A C atom (in C12H34HfN4; bonded to 3 H and N; C-N 1.48 Å; one of 3 alike) of reacted Hf(NEtMe)4 (turned into C12H34HfN4 (with H2 from the slab, on O)) on low-cristobalite SiO<sub>2</sub> (101) facet terminated by single silanols at 4.9/nm² (coverage 0.61 per nm²) was studied in HSE06 ΔSCF on r2SCAN+rVV10 geometries (remark: its lab check passed, but had no case like this; other products may be lower), where its core-level C 1s binding energy (from the vacuum level of the adsorbate-free surface, calibrated to one measured line) equals 291.48 eV.